TaNb5C2N4 [P1] was studied in PBEsol, where its density of states within about 0.4 eV of the Fermi level equals 0.344 states/eV per atom.